{"formula": "ScAlN2", "sg": "Pmc21", "xc": "r²SCAN", "electrons per atom (filled shells, Sc 3d)": 1.4, "band centre from the valence band top (filled shells, Sc 3d) [eV]": -1.94, "electrons per atom (filled shells, Al 3p)": 0.8, "band centre from the valence band top (filled shells, Al 3p) [eV]": -2.93, "electrons per atom (filled shells, N 2p)": 4.4, "band centre from the valence band top (filled shells, N 2p) [eV]": -1.93}
{"formula": "GdRhTe", "sg": "F-43m", "xc": "r²SCAN", "electrons per atom (filled shells, Te 5s)": 1.6, "band centre from the valence band top (filled shells, Te 5s) [eV]": -12.42, "electrons per atom (filled shells, Te 5p)": 4.2, "band centre from the valence band top (filled shells, Te 5p) [eV]": -4.28}
{"formula": "MgAu₃Zn", "sg": "P2₁/m, monoclinic", "xc": "r²SCAN", "electrons per atom (filled shells, Au 5d)": 9.8, "band centre from the Fermi level (filled shells, Au 5d) [eV]": -4.85, "electrons per atom (filled shells, Zn 3d)": 10, "band centre from the Fermi level (filled shells, Zn 3d) [eV]": -7.71}
{"formula": "Ba2NpO2(PO4)2", "sg": "C2/m", "xc": "r²SCAN+U", "electrons per atom (filled shells, Ba 5p)": 6.0, "band centre from the valence band top (filled shells, Ba 5p) [eV]": -10.18, "electrons per atom (filled shells, Np 6d)": 1.7, "band centre from the valence band top (filled shells, Np 6d) [eV]": -3.61, "electrons per atom (filled shells, Np 5f)": 3.7, "band centre from the valence band top (filled shells, Np 5f) [eV]": -1.43}
{"formula": "NaRuO₃", "sg": "R-3, rhombohedral", "xc": "r²SCAN", "electrons per atom (filled shells, Ru 4d)": 5.6, "band centre from the valence band top (filled shells, Ru 4d) [eV]": -4.30, "electrons per atom (filled shells, O 2p)": 4.9, "band centre from the valence band top (filled shells, O 2p) [eV]": -3.48}
{"formula": "C₂H₅N₃S₂", "sg": "P2₁, monoclinic", "xc": "r²SCAN+rVV10", "electrons per atom (filled shells, C 2p)": 1.9, "band centre from the valence band top (filled shells, C 2p) [eV]": -6.48, "electrons per atom (filled shells, H 1s)": 0.5, "band centre from the valence band top (filled shells, H 1s) [eV]": -8.62, "electrons per atom (filled shells, N 2p)": 3.7, "band centre from the valence band top (filled shells, N 2p) [eV]": -6.47}
{"formula": "ScRhAu₂", "sg": "P4/mmm, tetragonal", "xc": "r²SCAN", "electrons per atom (filled shells, Sc 3d)": 1.8, "band centre from the Fermi level (filled shells, Sc 3d) [eV]": -3.33, "electrons per atom (filled shells, Rh 4d)": 8.5, "band centre from the Fermi level (filled shells, Rh 4d) [eV]": -2.37, "electrons per atom (filled shells, Au 5d)": 9.6, "band centre from the Fermi level (filled shells, Au 5d) [eV]": -5.40}
{"formula": "Mn5(AsO4)3Cl", "sg": "P63/m", "xc": "r²SCAN+U", "electrons per atom (filled shells, O 2p)": 5.1, "band centre from the valence band top (filled shells, O 2p) [eV]": -3.76, "electrons per atom (filled shells, Cl 3p)": 5.6, "band centre from the valence band top (filled shells, Cl 3p) [eV]": -2.58}
{"formula": "Sc₄AuCBi", "sg": "Cmcm, orthorhombic", "xc": "r²SCAN", "electrons per atom (filled shells, Sc 3d)": 1.8, "band centre from the Fermi level (filled shells, Sc 3d) [eV]": -2.14, "electrons per atom (filled shells, Au 5d)": 9.6, "band centre from the Fermi level (filled shells, Au 5d) [eV]": -4.79, "electrons per atom (filled shells, C 2p)": 3.5, "band centre from the Fermi level (filled shells, C 2p) [eV]": -2.65}
{"formula": "Ta₅Cr₄Fe", "sg": "P4/mmm, tetragonal", "xc": "r²SCAN", "electrons per atom (filled shells, Ta 5d)": 4.0, "band centre from the Fermi level (filled shells, Ta 5d) [eV]": -2.35, "electrons per atom (filled shells, Cr 3d)": 5.2, "band centre from the Fermi level (filled shells, Cr 3d) [eV]": -1.61, "electrons per atom (filled shells, Fe 3d)": 6.9, "band centre from the Fermi level (filled shells, Fe 3d) [eV]": -2.06}
{"formula": "C6H16F4N2Si", "sg": "P21", "xc": "r²SCAN+rVV10", "electrons per atom (filled shells, N 2p)": 3.7, "band centre from the valence band top (filled shells, N 2p) [eV]": -4.33, "electrons per atom (filled shells, H 1s)": 0.8, "band centre from the valence band top (filled shells, H 1s) [eV]": -4.44, "electrons per atom (filled shells, Si 3p)": 0.8, "band centre from the valence band top (filled shells, Si 3p) [eV]": -4.26}
{"formula": "ordered K₂.₅Na₀.₅CeS₃O₁₂", "sg": "C2/m, monoclinic", "xc": "r²SCAN+U", "electrons per atom (filled shells, K 3p)": 6.0, "band centre from the valence band top (filled shells, K 3p) [eV]": -13.00, "electrons per atom (filled shells, Ce 5d)": 1.1, "band centre from the valence band top (filled shells, Ce 5d) [eV]": -5.64, "electrons per atom (filled shells, Ce 4f)": 1.2, "band centre from the valence band top (filled shells, Ce 4f) [eV]": -0.20}